formula  space group  system  method  E_form [eV per atom]  measured
AcAlO4Sr  Cmcm, no. 63  -  r2SCAN  -3.41  -
PbZn19Sn2S19  P3m1  -  r2SCAN  -0.88  -
Cs3NbO8  I-42m, no. 121  -  r2SCAN  -1.54  -
AgScTe2  P-3m1, no. 164  -  r²SCAN+rVV10  -0.92  -
PtGa2Cl6  Fm-3m  -  rev-vdW-DF2  -0.77  -
O5TaV  P4/n, no. 85  -  r2SCAN  -2.81  -
As2CaY  R-3m, no. 166  -  r2SCAN  -1.41  -
LaIO4  C2221  -  r²SCAN+rVV10  -1.89  -
GaGeNi3Zn  P-6m2, no. 187  -  r2SCAN  -0.29  -
HfNb2Te2  P4/mmm, no. 123  -  r²SCAN+rVV10  -0.54  -
As2NbPdRb  I-4m2, no. 119  -  r2SCAN  -0.68  -
Cu3KSe2  C2/m, no. 12  -  r2SCAN  -0.52  -
anti-CdCl2-type yttrium hypocarbide  -  -  r2SCAN  -0.42  -
CsHf2Se3F3  P-3  -  r²SCAN+rVV10  -2.60  -
Cl2NbO4Ta  P21/m, no. 11  without spin polarization  r²SCAN+rVV10  -2.59  -
B4CaZr  P6/mmm, no. 191  -  PBEsol  -0.63  -
GeHKSn  P3m1, no. 156  -  HSE06  -0.15  -
HgIn  P-3m1, no. 164  -  r²SCAN+rVV10  0.00  -
Al2Ba2GeSi  Imm2, no. 44  -  r²SCAN+rVV10  -0.53  -
uranyl metavanadate  C2/m, no. 12  without spin polarization  r²SCAN+rVV10  -2.74  -
KNaAs2H4  I4/mcm  -  r²SCAN+rVV10  -0.24  -
GeNbSc  P4/nmm, no. 129  -  r2SCAN  -0.72  -
Dy2O2Te  I4/mmm  -  r2SCAN  -3.30  -
zirconium(IV) oxide  P-421m, no. 113  -  r2SCAN  -3.67  ZrO2 (phase not stated): formation enthalpy = -1090 kJ/mol (298 K)
BaC6Pt2Sr  P6mm, no. 183  -  r2SCAN  -0.38  -
TiS2  R3m  no spin  r2SCAN  -1.34  TiS2 (hexagonal, P-3m1): formation enthalpy = -407.1 kJ/mol (298 K)
LiNbO6W  R3, no. 146  -  r²SCAN+rVV10  -2.60  -
COs7Tc2  P-6m2, no. 187  -  r2SCAN  -0.02  -
dilithium tungstate  I-42m, no. 121  -  r2SCAN  -2.36  Li2WO4 (trigonal, R-3): formation enthalpy = -1604 kJ/mol
CdMg2Pt  Fm-3m, no. 225  -  PBEsol  -0.48  -
O4SiW  C2/m, no. 12  -  r²SCAN+U  -2.45  -
NaAlGe  P4/nmm  -  PBEsol  -0.20  -